DFT results

Q: What does hybrid DFT (HSE06) give for Hg3MoO4 in #15?
A: The calculated min. direct gap is 2.00 eV and the calculated Eg^SOC is 1.14 eV.

Q: What does hybrid DFT (HSE06) give for Na2PdH6 in Fm-3m?
A: The calculated min. direct gap is 4.67 eV.